Computed values

At the r²SCAN level, PdSrP in I4₁md, no. 109 (remark: without LO-TO splitting) shows a highest zone-center phonon of 306 cm-1.